DFT results

HSE06 on r²SCAN geometries run on amorphous Ga2O3, O atom (bonded to 3 Ga; 3.85 Å from the defect) at interstitial H (charge -1; as a hydroxyl; nearest metals Ga at 2.6 Å, Ga at 2.6 Å, Ga at 2.8 Å, Ga at 2.8 Å and Ga at 2.9 Å) (remark: such values missed their lab check; a learned potential made the glass; metals trap two of the electrons, and in HSE06 such forms are almost never as stable as charge +1) finished: ¹⁷O quadrupolar coupling constant C_Q = 6.36 MHz
transition-state theory on HSE06-D3(BJ)//r²SCAN+rVV10 run on Cu2O(100) surface bearing 5.6 bridging OH groups per nm², representing the native oxide of copper, reaction Ru(tmm)(CO)3 → Ru(tmm)(CO)2* + CO (Ru(tmm)(CO)3 = tricarbonyl(trimethylenemethane)ruthenium) at a full inhibitor layer of butanethiol (bound by BuSH + OH* → C4H9S* + H2O; 5.6 per nm²), less one molecule per cell,, 1.43 nm² slab cell, gas phase at 10 Pa (remark: not checked against measurements; from a constrained structure, not a true saddle; with estimated vibrations) finished: Arrhenius activation energy of the surface reaction starting from the adsorbed state at 250 °C = 4.15 eV, log10 of the first-order rate constant for reaction of the adsorbed species, in s⁻¹, at 250 °C = -27.6, log10 of the reactive sticking probability at 250 °C = -41.1
r²SCAN-D4//ωB97X-D3(BJ) run on reaction C2F5(g) + e⁻ → CF3⁻(g) + CF2(g), parent molecule: pentafluoroethyl radical (remark: not checked against measurements) finished: thermodynamic threshold (T = 0 K) = 1.05 eV
PBE0-D3(BJ)//ωB97X-D3(BJ) run on ion-pair dissociation of gaseous Sn(OH) into Sn⁺ and OH⁻ by electron impact (remark: not checked against measurements) finished: thermodynamic threshold (T = 0 K) = 9.21 eV